Calculated properties

Calculations on a (110) film of SrLaAgIn (about 8 Å thick, with Ga for the outermost In) with PBEsol yield an electron work function of 3.01 eV.
With MS-PBEl, we obtain for the (0001) surface of Rh2Cu2Zn3 [R-3m] (12.0 Å film) an electron work function of 4.50 eV.
With r²SCAN, we obtain for a thin (100)-oriented layer of Ag2Sn (thickness ≈ 7 Å, In substituted for the outermost Sn) (remark: doubtful) an electron work function of 4.02 eV.
With r²SCAN+SOC, we obtain for YRhBi2(1 0 0) surface [P4/nmm] (t_film = 9.0 Å) an electron work function of 3.90 eV.